r²SCAN with HSE06 band edges gives a substitutional carbon impurity at the phosphorus site ($\mathrm{C_{P}}$) in Ba$_2$Ga$_2$MgP$_4$ in C2/m (site 4i at 0.21 0 0.18, in the growth that favours it most) a formation energy with the Fermi level at midgap of 2.23 eV.

r2SCAN meta-GGA predicts that MnO$_{16}$P$_4$V$_3$ in Pm has a calculated full band gap of the gapped spin channel of 3.97 eV.